First-principles data

[HSE06+D3(BJ)] TiPt₃Se₈ (space group P3̄m1): density of states within about 0.4 eV of the Fermi level = 0.133 states/eV per atom
[vdW-DF2] Au₆AgSn (space group P6̄m2), neutral H interstitial defect, 24 atoms/cell: density of states within about 0.4 eV of the Fermi level = 0.267 states/eV per atom